First-principles data

| formula | system | method | root-mean-square radius of the orbital emptied on vertical ionisation [angstrom] |
|---|---|---|---|
| gaseous Ti(SiMe3)(OMe)3 | name: trimethoxo(trimethylsilyl)titanium | ωB97M-V//ωB97X-D3(BJ) | 1.8 |